Calculated properties

Calculations on Ba2Se3 (space group C2/m) with r²SCAN+rVV10 yield an electron effective mass at 4° from [101] of 0.14 m_e, an electron effective mass at 15° from [10−1] of 1.2 m_e and an electron effective mass along [010] of 5.8 m_e.
With DFT (r2SCAN), we obtain for Y4Mg2C (space group Cmmm) a volume of 25.8 Å^3/atom.
With r²SCAN shifted to the HSE06 gap + spin-orbit coupling, we obtain for PbSrLi2Cl6 (space group R3) a n⊥c (λ = 589 nm) of 1.93 and a refractive index at 589 nm for light polarized along c of 1.88.
Calculations on HfPdF6 (space group P-31c) with DFT (r2SCAN) yield a ΔEf of -3.03 eV per atom.
With r²SCAN+U shifted to the HSE06 gap, we obtain for Fe2OF2 (space group C2/c) a long-wavelength refractive index of 1.76, a high-frequency dielectric constant of 3.10, a refractive index at 589 nm of 1.79, a long-wavelength Δn of 0.019, an optical birefringence at 589 nm of 0.023 and an Abbe value of 30.
With DFT (r2SCAN), we obtain for Zn3Au2La (space group P6/mmm) a per-atom electron population of the occupied La(5d) states of 2.7, a normalized first moment of the occupied La 5d projected density of states about EF of -2.42 eV, a per-atom electron population of the occupied La(4f) states of 0.2, a normalized first moment of the occupied La 4f projected density of states about EF of -2.33 eV, a per-atom electron population of the occupied Au(5d) states of 9.7 and a normalized first moment of the occupied Au 5d projected density of states about EF of -5.08 eV.
With DFT (r2SCAN), we obtain for perite (BiPbO2Cl) a per-atom electron population of the occupied Pb(6s) states of 1.9, a lead 6s band centre (filled states only, valence band top at zero) of -5.36 eV, a per-atom electron population of the occupied Pb(6p) states of 1.0, a lead 6p band centre (filled states only, valence band top at zero) of -2.74 eV, a per-atom electron population of the occupied Bi(6s) states of 1.7 and a bismuth 6s band centre (filled states only, valence band top at zero) of -8.37 eV.
Calculations on Sn3HgCs2Se8 (space group P212121) with r²SCAN+rVV10 yield a per-atom electron population of the occupied Sn(5p) states of 2.1, a per-atom electron population of the occupied Se(4p) states of 4.6 and a selenium 4p band centre (filled states only, valence band top at zero) of -1.78 eV.